DFT results

- YNiWO6 (Pna21): r2SCAN+U bulk modulus 167 GPa
- monoclinic PdIn₂I₈(110) (C2/m): r2SCAN+rVV10 ionization potential 6.4 eV
- trigonal Pb₉Nb₈S₁₆F₁₈ (P3̄): r²SCAN (remark: the magnetic order is undecided) largest atomic magnetic moment 0.45 Bohr magnetons, saturation magnetic polarisation Js 0.08 T, unsigned degree of spin polarisation at EF 78 %
- orthorhombic ordered Mg₀.₂Cd₀.₂Zn₀.₆O(100) (Pna2₁): r²SCAN E_surf 1.1 J m-2
- orthorhombic Ba₆Ti₃Te₂O₁₈ (Immm): HSE06 calculated minimum direct band gap 3.43 eV
- monoclinic Zn₂Be₈PoTe₉ (Cm): r2SCAN+rVV10 enthalpy of formation -0.4 eV/atom
- monoclinic CaAl₂O₄ (P2₁/m), N_O: r2SCAN, against HSE06's band edges donor level below the CBM 5.89 eV, acceptor level above the VBM 2.86 eV, depth of the deepest energy level introduced by nitrogen 2.86 eV
- ZnBeSi2N4 (Pc): HSEsol calculated minimum direct band gap 6.25 eV, mass per unit volume 4.24 g/cm^3, formation energy with respect to competing phases 31 meV per atom
- CsBiF6 (R-3): r²SCAN EST(h⁺) 1.51 eV, hole polaron level above the VBM 3.94 eV
- monoclinic CaGd₄Bi₄O₁₃ (C2/m): r²SCAN (remark: the magnetic order is undecided) net spin moment 0.3 Bohr magnetons per atom
- hexagonal SrZnSi(0001) (P6₃/mmc): r²SCAN work function Φ 1.7 eV
- orthorhombic K₆Cu₃MnTa₂Se₄S₈ (Fddd): HSE06 calculated bandgap 0.7 eV
- Ti4NiHg4 (I4/mmm), (001) surface, no spin: r²SCAN E_surf 0.4 J m-2
- Ba4SrNiBi2 (Pbam): PBEsol mass per unit volume 6.09 g/cm^3, formation energy with respect to competing phases 62 meV per atom, total DOS at the Fermi energy 0.83 per eV per atom
- Tc3Ge (C2/m), (100) surface, slab: large: r²SCAN energy of nitrogen adsorption with the regularized-restored SCAN (r²SCAN) functional -1.72 eV, energy of oxygen adsorption with the regularized-restored SCAN (r²SCAN) functional -1.28 eV, r2SCAN adsorption energy of N relative to that of O -0.44 eV
- La3Al (I4/mmm), (100) surface: PBEsol E_surf 0.9 J m-2